bare amorphous HfO2, etch step CH3Cl(g) → CH3 (on 1 O) + Cl (on 1 Hf) (CH3Cl breaking its C-Cl bond), 1.19 nm² cell by ωB97M-V//r²SCAN+rVV10 (remark: not checked against measurements; one patch of a glass that a learned potential made) -> E_ads of the reactant prior to reaction (more negative = stronger binding) -1.07 eV, energy of reaction, separated reactants to product -1.86 eV
layered Ruddlesden-Popper perovskite Ca2TiO4, stress-free, space group Pbca, the ideal Ruddlesden-Popper cell's axes a ≤ b by PBEsol on r²SCAN+rVV10 geometries (remark: not checked against measurements) -> mean Born effective charge Z*_aa of O -2.87 e, bb component of the Born effective charge tensor averaged over O sites -2.87 e, average Born effective charge of O along the c axis -2.64 e
the gas-phase ion-pair formation e⁻ + Co(CO)(NO)(NCMe) → Co(CO)(NO)⁻ + MeCN⁺ + e⁻, NCMe: acetonitrile by B2GP-PLYP-D3(BJ)//ωB97X-D3(BJ) (remark: not checked against measurements) -> minimum energy thermochemically required for the reaction at 0 K 11.94 eV
wurtzite Al0.67Sc0.33N(0001) capacitor with short-circuited Rh(111) electrodes, 8 cation monolayers, chemically ordered with zigzag rows of the minor cation, single-domain state, abrupt contacts to fcc Rh strained onto the film by r²SCAN+rVV10 (remark: the same calculation in HSE06 missed its lab check) -> electron barrier height for polarization directed away from the interface 1.77 eV, n-type SBH (polarization into the interface) 1.83 eV, E_F − E_V at the interface that the polarisation points away from 1.53 eV, hole Schottky barrier height with polarization pointing toward the interface 1.47 eV
aqueous conversion of [Cu(NO3)2(H2O)4] (octahedral, doublet, ligand bound by 2 O) to [Cu(NO3)2(H2O)3] (square pyramidal, doublet, ligand bound by 2 O), balanced by liquid water; ligand, in any protonation state: nitrate by ωB97M-V/SMD//B3LYP-D4 with no outer waters (remark: not checked against measurements) -> ΔG⦵ at 25 °C -7.1 kJ mol⁻¹
aqueous-phase scission of the silicon–oxygen bond in Si(OH)3-OSi(OH)3 (a molecular model for SiO2) by H2SO4, 3 additional explicit water molecules, 1 M preassociated etchant, associative pathway by ωB97M-V/SMD//B3LYP-D4 (remark: this method missed its lab check) -> largest free energy barrier at 25 °C measured from the reactants or any preceding minimum 63.5 kJ mol⁻¹, base-10 logarithm of the per-bond Eyring rate in s⁻¹ at 25 °C and a pre-associated etchant concentration of 1 mol L⁻¹ 1.7
the reaction CH3CCH* → CH2CCH* + H* on N/Ti-terminated TiN(100) by harmonic transition-state theory on rev-vdW-DF2 (remark: this method missed its lab check on barriers) -> log₁₀ of the forward rate constant k_f (s⁻¹) at 200 °C 3.6, log₁₀ of the forward rate constant k_f (s⁻¹) at 300 °C 5.4, log₁₀ of the forward rate constant k_f (s⁻¹) at 400 °C 6.7, log10(k_rev/s⁻¹) at 300 °C, per site at unit coverages 4.8, common logarithm of the reaction probability per molecule striking the surface from the gas at 300 °C -6.8
SiH3(ads) layer on C49-TiSi2(021) (Si-term., a < c < b), periodic surface cell of 1.36 square nanometres by rev-vdW-DF2 (remark: not checked against measurements) -> E_f per adsorbate at 0.7 nm⁻² (average, referenced to SiH4(g) and H2(g)) -0.96 eV, E_f per adsorbate at 3.7 nm⁻² (average, referenced to SiH4(g) and H2(g)) -0.72 eV, E_f per adsorbate at 5.2 nm⁻² (average, referenced to SiH4(g) and H2(g)) -0.64 eV, E_f per adsorbate at 8.8 nm⁻² (average, referenced to SiH4(g) and H2(g)) -0.21 eV, E_f per adsorbate at 9.6 nm⁻² (average, referenced to SiH4(g) and H2(g)) -0.09 eV
Au (gold), H interstitial migration, path: the lowest for long-range travel by DFT-PBEsol (remark: this method missed its lab check) -> lowest principal component of the activation elastic dipole tensor, transition state minus the orientation average of the ground state (positive if the crystal expands) -1.2 eV, middle eigenvalue of ΔP = P_saddle − ⟨P_ground state⟩, with ⟨ ⟩ the average over orientations (positive for lattice expansion) -0.9 eV, largest principal value of the saddle-point elastic dipole tensor relative to the orientationally averaged ground-state dipole tensor (positive for lattice expansion) -0.9 eV
4H-carborundum, substitutional O impurity at the C site (O_C), polytype: 4H, site: C (hexagonal), charge: +2 e by DFT-HSE06 -> O self-force constant along the softest principal axis 8.7 eV/Å², on-site force constant of O along the intermediate principal axis 9.0 eV/Å², on-site force constant of O along the stiffest direction 9.0 eV/Å²
gas-phase reaction Hf(MeCp)(NH2)3 → Hf(MeCp)(NH2)2 + NH2 by PBE0-D3(BJ) (remark: not checked against measurements) -> bond dissociation energy at 298 K (as an enthalpy) 410.0 kJ mol⁻¹, ΔS(298 K, 1 bar) for the reaction 175 J/(mol K)
Mo (space group Im-3m), dissolved Al by DFT-r2SCAN (remark: this method missed its lab check on differences between solutes) -> equilibrium activation enthalpy of vacancy-assisted diffusion, with its most stable site as the zero of energy 4.52 eV